Cu2HgSiS4 in I-42m, (001) surface; r2SCAN meta-GGA; γ_surf: 0.37 J/m2
zinc-blende InAs in F-43m, (331) surface; r2SCAN+rVV10; γ_surf: 0.89 J/m2 [experimental value: InAs (F-43m): surface energy = 0.43 J/m² (single crystal, (110) face, indentation)]